Calculated properties

When P_{i} in RhSi (Pnma) (most stable configuration, P on the site of a displaced Si atom, 6 Rh and 2 Si neighboring P, host Si left off lattice positions) is calculated with r2SCAN, the shortest P-Rh distance is 2.34 Å, the shortest P-Si distance is 2.64 Å and the distance of P from the nearest ideal Si site (a vacated one) is 0.08 Å.